Computed values

We ran r²SCAN on Ag2GaAlS4 in I-4 and found that its strain ε of the best symmetry-retaining coincidence lattice with Ge(001) is 1.2 %, its minimal coincident interface area (MCIA) with Ge(001) at 2% tolerance is 32 Å², its lattice mismatch strain with Ge(001) for the best simple match that retains symmetry is 1.25 % and its misfit strain for the best simple lattice match to Ge(001) is 1.2 %.